Compound & Case & Method & Effective coordination number of Mg & Average bond length lav of Mg [angstrom] & Effective coordination number of Zr & Average bond length lav of Zr [angstrom] & Effective coordination number of O & Average bond length lav of O [angstrom] \\
\hline
polar Pca2₁ ZrO2 containing Mg on 3.12% of cation sites together with compensating O-site vacancies on 1.56% of O sites & (001) film, εxx = εyy = -2%, single SQS cell (Zr31MgO63) & r2SCAN+rVV10 & 5.7 & 2.096 & 6.7 & 2.128 & 3.4 & 2.125 \\